Computed values

DFT-r2SCAN predicts that a neutral S-on-Se antisite (site 1 of 2) in Pb4SSe3 (space group Pmmm) (32-atom cell) has a theoretical largest spacing between adjacent energy levels near the Fermi level of 0.501 eV and a theoretical highest occupied to lowest unoccupied eigenvalue gap of 0.501 eV. DFT (LDA) gives HfTi2CN2(110) (space group I4/mmm, tetragonal) (8.9 Å film) an average DOS within approximately ±0.2 eV of the Fermi level of 0.317 states/eV per atom. PET-OMat-S+D3(BJ) (machine-learned potential) gives PdRb2C2(11-20) (space group P-3m1, trigonal) (10.7 Å film) a specific surface energy of 0.4 J m-2. DFT-PBEsol gives the (001) surface of ZrHfO4 (space group P2/c) (5.3 Å film) an ionization energy of 5.9 eV. r2SCAN+rVV10 predicts that ordered HfS0.5Se1.5 (space group Pm, monoclinic) has an electron effective mass of 0.49 m₀. HSE06@PBE predicts that ordered Ga0.5Al0.5N (space group P3m1, trigonal) has a theoretical E_gap of 3.9 eV. PET-OMat-S (machine-learned potential) gives Ru2ThGe2 (space group I4/mmm, tetragonal) a VRH shear modulus G of 69.69 GPa, a Young's modulus E in the Hill approximation of 181.8 GPa, an elastic tensor component C11 of 242.8 GPa, an elastic tensor component C12 of 139.1 GPa, an elastic tensor component C13 of 101.4 GPa and an elastic tensor component C33 of 229.2 GPa. PBE+D3(BJ) predicts that a sheet of MoSTe (space group P63mc) (5 layers) (remark: doubtful) has a work function φ of 3.3 eV. DFT-PBEsol predicts that As substituting for Se (next to 3 Hf) in a sheet of Hf3VSe8 (4.17% As) has a work function φ of 5.5 eV. DFT-PBEsol predicts that SnPb4Se5(110) (space group I4/mmm, tetragonal) (12.1 Å film) has an electron affinity of 3.6 eV. PBE+D3 predicts that PbAu2Ca2(100) (space group P4/mbm, tetragonal) (11.7 Å film) (remark: doubtful: it includes the strain energy of another functional's geometry) has a specific surface energy of 1.2 J m-2. DFT-r2SCAN predicts that a neutral O vacancy defect (site 3 of 4) in VIr2RuO8 (space group Cmm2, orthorhombic) (24-atom cell) has an average DOS within approximately ±0.4 eV of the Fermi level of 0.443 states/eV per atom, a spin polarization near E_F of 11.35 %, a total spin magnetic moment of the cell of 3.542 μB and a highest spin moment of any atom of 0.896 μB.